Task: estimate the HSE06 + SOC result for the CdS₁₋ₓTeₓ (x = 0.0625)/Cd₀.₀₆₂₅Mg₀.₉₃₇₅S₀.₄₃₇₅Te₀.₅₆₂₅ heterojunction grown on ZnTe(001).
Answer: electron barrier from the first layer into the second 1.393 eV, hole barrier from the first layer into the second -0.317 eV, computed first layer's gap 1.698 eV and computed second layer's gap 2.774 eV

Task: estimate the HSE06 + SOC result for the InₓAl₁₋ₓAs (x = 0.9375)/AlAs₁₋ₓSbₓ (x = 0.9375) heterojunction grown on GaSb(110).
Answer: electron barrier from the first layer into the second 1.360 eV, hole barrier from the first layer into the second -0.212 eV, computed first layer's gap 0.334 eV and computed second layer's gap 1.481 eV

Task: estimate the HSE06 + SOC result for the cadmium telluride/Cd₀.₅₆₂₅Mg₀.₄₃₇₅Se₀.₃₇₅Te₀.₆₂₅ heterojunction grown on CdTe(001).
Answer: electron barrier from the first layer into the second 0.105 eV, hole barrier from the first layer into the second 0.340 eV, computed first layer's gap 1.266 eV and computed second layer's gap 1.711 eV

Q: What does HSE06 + SOC give for the ZnₓCd₁₋ₓTe (x = 0.125)/magnesium telluride heterojunction grown on CdTe(001)?
A: The electron barrier from the first layer into the second is 0.955 eV, the hole barrier from the first layer into the second is 0.710 eV, the computed first layer's gap is 1.270 eV and the computed second layer's gap is 2.935 eV.